Computed values

- MgCr2Se4 (Fd-3m): r2SCAN highest magnetic moment on any atom 2.95 μB, magnetization 0.45 T, magnetic energy difference ΔE = E_other − EFM (lowest-energy other order) 14 meV per magnetic atom
- TaNiGe (Pnma): r2SCAN density 12.37 g cm⁻³, E_hull (compound itself excluded from the hull) -77 meV/atom, crystal binding energy relative to isolated atoms 5.95 eV per atom, total density of states (TDOS) at EF 0.45 per eV per atom
- BiSc6Te5 (C2/m), (10-1) surface: r2SCAN+rVV10 WF 3.2 eV
- Zr3RuO (Cmcm): r2SCAN principal plasma energy ratio ħω_p,mid/ħω_p,max 0.87, planar-surface αs 45 %, daylight transmittance at a film thickness of 10 nm 23 %, Q_LSP (−ε′/ε″) at 633 nm 0.00, reflectance (633 nm) 52 %, ΔR between polarizations at 633 nm 11 points
- zinc-blende CdSe (F-43m): HSE06 enthalpy of formation -0.8 eV per atom; vs experiment: CdSe (hexagonal, P63mc): formation enthalpy -144.8 kJ/mol, or -0.7504 eV/atom (298 K)
- LaSb3O9 (Cmcm): r2SCAN+D4 rigidity modulus 60 GPa, tensile modulus 160 GPa
- Zr2Be2Tl (Cmmm), (061) surface: r2SCAN WF 4.0 eV
- Sc2InS (R-3m): r2SCAN twice the first moment of the Eliashberg function α²F(ω) 144.4 meV², logarithmic average phonon frequency ω_log in r2SCAN, including any spin-orbit correction 14.3 meV
- AgAlS2 (P3m1): r2SCAN magnetization M 0.0 μB/atom
- In2Sn3S7 (P21/m): HSE06, with r2SCAN's spin-orbit correction calculated photodiode band gap 1.01 eV
- cryolite-type Na3GaF6: HSE06 calculated electronic band gap 8.6 eV
- LiCaCrF6 (P-31c): r2SCAN+U calculated electronic band gap 4.3 eV
- LiWP2O7 (C2), (001) surface: r2SCAN+U IP 5.5 eV
- BiOS (Cmce): HSE06 calculated minimum direct energy gap 1.39 eV
- Ti2NbBi (P4/mmm): the Boltzmann equation for a metal (r2SCAN, scaled by Ziman's formula, with PBEsol's spin-orbit correction) electron-phonon resistivity at 77 K in the Ziman approximation 4.54 uOhm cm
- AgZn2AlTe4 (I-42m): Boltzmann equation in r2SCAN relative coherence contribution to the lattice thermal conductivity at 300 K (BTE, r2SCAN) 1.84 %, κL anisotropy (max/min) at 300 K from the r²SCAN phonon BTE 1.12, 300 K lattice thermal conductivity (LTC) in the lowest-κ direction from r2SCAN Boltzmann transport calculations 4.17 W/(m K), mean phonon Γ/ω (r2SCAN, 300 K) 1.3 %, average lattice thermal conductivity at 300 K (r2SCAN) 4.5 W/(m K)
- Er2GeO5 (P21/c): r2SCAN rigidity modulus 56 GPa, tensile modulus 146 GPa
- ZnGeO3 ilmenite: ensemble Monte Carlo (on r2SCAN's valleys corrected by HSE06) mean electron velocity over the first 50 nm of travel (E = 300 kV/cm) 2.079 10⁷ cm/s, drift velocity of electrons in an electric field of 300 kV/cm 2.22 10⁷ cm/s
- SrCu2O2 (I41/amd): HSE06, of the electrons alone, at long wavelengths birefringence magnitude 0.042, refr. index 2.178
- tetragonal TlSe (I4/mcm): r2SCAN+rVV10 enthalpy of formation -0.4 eV per atom; vs experiment: formation enthalpy -61.1 kJ/mol (tetragonal, 298 K)
- Sc11Se12 (Cmmm): r2SCAN magnetization M 0.0 μB/atom
- Tl2BeGeTe4 (I-42m): HSE06 calculated minimum direct energy gap 0.79 eV, calculated electronic band gap Eg with SOC included 0.58 eV
- LiAlTe2 (I-42d), ion: Li, by: vacancy, directions: 1: r2SCAN (on a learned potential's structures, which DFT didn't relax again where its forces were small, with any size correction from that potential's own relaxations) Li vacancy migration barrier along the lowest-energy path 0.29 eV
- HgGa2Se3 (Pmma): r2SCAN magnetization M 0.0 μB/atom